DFT results

| compound | symmetry | case | functional | result | experiment |
|---|---|---|---|---|---|
| triclinic K2P4O11 | P1, triclinic | - | r²SCAN | energy of formation -2.29 eV/atom | - |
| orthorhombic GaFeMnO4 | Imma, orthorhombic | transition: Curie | r2SCAN linear response | Curie-Weiss temperature by linear response -812 K; magnon bandwidth by linear response 78 meV | - |
| tetragonal tantalum borate | I41/a, tetragonal | - | r²SCAN | density 8.71 g/cm³; energy above competing phases 208 meV/atom; cohesive energy 6.97 eV/atom | TaBO4 (behierite, I41/amd): density = 7.86 g/cm³ |
| Mg3Ni4O8 | R-3m | - | r2SCAN+U | largest atomic moment 1.70 μB; magnetisation 0.00 T; lead of parallel spins over the best other order -4 meV per magnetic atom | - |
| orthorhombic RbSiF5 | Ima2, orthorhombic | - | PBE0 | volume 15.0 Å³/atom | - |
| tetragonal Co4ZrLuB4 | P4/mmm, tetragonal | - | r²SCAN | density 8.52 g/cm³; energy above competing phases 22 meV/atom; cohesive energy 5.94 eV/atom; states at Fermi level 0.46 per eV per atom | - |
| monoclinic Pb3Na2Se5 | C2/m, monoclinic | - | r²SCAN | volume 26.8 Å³/atom | - |
| orthorhombic NaKS | Pnma, orthorhombic | - | r2SCAN+rVV10 | density 2.13 g/cm³; energy above competing phases -39 meV/atom; cohesive energy 3.02 eV/atom | - |